rev-vdW-DF2 run on MgGeO2 in P4mm (remark: doubtful) finished: hole effective mass mh* harmonically averaged over directions = 1.857 m_0